Within r2SCAN, LiH3As2O7 [C2/m, No. 12] is found to have an elastic stiffness C46 of 11.5 GPa.
LaRu2SiC [Cmcm] was studied in r2SCAN, where its imaginary part of the dielectric constant due to interband transitions at 0.5 eV equals 59, its imaginary part of the dielectric constant due to interband transitions at 0.75 eV equals 30, its imaginary part of the dielectric constant due to interband transitions at 1 eV equals 26, its imaginary part of the dielectric constant due to interband transitions at 1.25 eV equals 24, its imaginary part of the dielectric constant due to interband transitions at 1.5 eV equals 22 and its imaginary part of the dielectric constant due to interband transitions at 2 eV equals 19.
Cs4Ga2S5 [P-1] was studied in r2SCAN + spin-orbit coupling, where its r2SCAN-calculated gap including spin-orbit effects equals 3.36 eV.
Rb2TiF6 [P63mc] was studied in HSE06, where its theoretical lowest direct bandgap equals 7.26 eV and its theoretical E_gap with SO coupling equals 7.25 eV.
C14H13NO [Pc, No. 7] was studied in r2SCAN+rVV10, where its average Bader charge of C equals 0.03 e, its average Bader charge of H equals 0.16 e, its average Bader charge of O equals -1.23 e and its average Bader charge of N equals -1.23 e.
Rh6NiCr5 [Immm, No. 71] was studied in r2SCAN, where its theoretical Eg equals 0.00 eV.
Within r2SCAN, LiAc4RhO8 [Cmmm] is found to have an electron effective mass for density of states calculations of 19 mₑ, a NC (300 K) of 2.1e+21 cm⁻³, an energy distance to the next-lowest conduction band with the same spin orientation of 0.19 eV, an effective mass of holes of 22 mₑ, a m*_DOS,h of 13 mₑ and an effective density of states in the valence band at 300 K of 1.2e+21 cm⁻³.
GaInZn2O5 [P6_3/mmc, No. 194] was studied in r2SCAN, where its B0 equals 173 GPa.
Within r2SCAN, BiIrMg3 [Pmma, No. 51] is found to have an imaginary part of the dielectric constant due to interband transitions at 0.5 eV of 32, an imaginary part of the dielectric constant due to interband transitions at 0.75 eV of 18, an imaginary part of the dielectric constant due to interband transitions at 1 eV of 12, an imaginary part of the dielectric constant due to interband transitions at 1.25 eV of 13, an imaginary part of the dielectric constant due to interband transitions at 1.5 eV of 15 and an imaginary part of the dielectric constant due to interband transitions at 2 eV of 18.
Within r2SCAN, RuCaGe3 [P6_3/mmc, No. 194] is found to have a B0 of 106 GPa.
BiMgO2F [P21/m] was studied in r2SCAN, where its main component Vzz of the EFG tensor at Bi equals -61.9 ×10²¹ V/m², its quadrupole asymmetry parameter for bismuth equals 0.02, its abs(CQ) for Bi equals 632 MHz, its highest pure quadrupole resonance frequency of bismuth equals 105 MHz, its main component Vzz of the EFG tensor at Mg equals 0.88 ×10²¹ V/m² and its quadrupole asymmetry parameter for magnesium equals 0.57.
CsMnTiOF5 [Imma] was studied in r2SCAN+U, where its cell volume per atom equals 16.2 Å^3/atom.
Within r2SCAN, Rb3H6B [Cmc2_1, No. 36] is found to have a mh* (∥ c) of 2.9 mₑ, a mh* (∥ a) of 3.6 mₑ and a mh* (∥ b) of 10 mₑ.
Within r2SCAN+rVV10, SnAuYSeS2 [Cmcm, No. 63] is found to have an electron effective mass me* along the b direction of 0.21 mₑ, an electron effective mass me* along the a direction of 0.33 mₑ and an effective electron mass in the c direction of 1.9 mₑ.
Within r2SCAN, GaSc4CSb [Cmcm, No. 63] is found to have an absorption cross section per particle volume (C_abs/V) for a small sphere immersed in water, 400 to 700 nm of 14 μm²/μm³ and an absorption cross section per particle volume (C_abs/V) for a small sphere immersed in water, 700 to 1350 nm of 4.7 μm²/μm³.
Within r2SCAN, Ba3Pd4Ga4 [I-43m] is found to have an E_f of -0.66 eV per atom.
Within r2SCAN, K3Li2Ba3Al4O20B6F [P-62c, No. 190] is found to have a number of 2p electrons per boron atom in filled states of 1.1, a VBM-referenced center of mass of the occupied B 2p partial DOS of -4.14 eV, a number of 2p electrons per oxygen atom in filled states of 5.1, a VBM-referenced center of mass of the occupied O 2p partial DOS of -2.46 eV, a number of 2p electrons per fluorine atom in filled states of 5.9 and a VBM-referenced center of mass of the occupied F 2p partial DOS of -2.31 eV.
Within r2SCAN, ZnRh4Ca2Ge3 [P-4m2, No. 115] is found to have a width of the hyperbolic frequency range of 0.00 eV and a ⟨ε2^inter⟩ (800–2500 nm) of 42.
Within r2SCAN, Zr2Pt2SnGe [Pm] is found to have an average Bader charge of Zr of 1.78 e, an average Bader charge of Pt of -1.78 e, an average Bader charge of Sn of 0.14 e and an average Bader charge of Ge of -0.14 e.
Within r2SCAN, In3Pd4Mg2 [P-3m1, No. 164] is found to have an absorption cross section per particle volume (C_abs/V) for a small sphere immersed in water, 400 to 700 nm of 27 μm²/μm³ and an absorption cross section per particle volume (C_abs/V) for a small sphere immersed in water, 700 to 1350 nm of 3.8 μm²/μm³.
Ag2Mn2FeP3O12 [C2, No. 5] was studied in r2SCAN+U, where its modulus of elasticity in shear equals 43.7 GPa, its Young's modulus of elasticity equals 117 GPa, its Poisson coefficient equals 0.34, its volumetric mass density equals 4.81 g/cc, its hydrostatic bulk modulus equals 121 GPa and its elastic anisotropy (universal index) equals 0.31.
TaKB2O6 [Pmn2_1, No. 31] was studied in r2SCAN shifted to the HSE06 gap, where its n∞ equals 1.72, its electronic part of the relative permittivity (εel) equals 2.96, its index of refraction at 589 nm equals 1.75, its birefringence in the long-wavelength limit equals 0.036, its Δn(589 nm) equals 0.043 and its reciprocal dispersive power equals 40.
Within r2SCAN, FeV3Ta2 [R-3m, No. 166] is found to have a main component Vzz of the EFG tensor at Ta of -7.42 ×10²¹ V/m², a quadrupole asymmetry parameter for tantalum of 0.00, an abs(CQ) for Ta of 569 MHz, a highest pure quadrupole resonance frequency of tantalum of 122 MHz, a main component Vzz of the EFG tensor at V of -1.32 ×10²¹ V/m² and a quadrupole asymmetry parameter for vanadium of 0.41.
ZrYSr2As4 [P2/m, No. 10] was studied in r2SCAN+rVV10, where its worst-axis ρ0λ equals 51.5 ×10⁻¹⁶ Ω m².